## Al₂GaInN₄ in C2/m
vdW-DF results
remark: doubtful: it includes the strain energy of another functional's geometry
energy of formation: -0.5 eV/atom

## V₂HfC₂ in C2/m, C2/m ordered phase
r²SCAN results
energy of formation: -0.6 eV/atom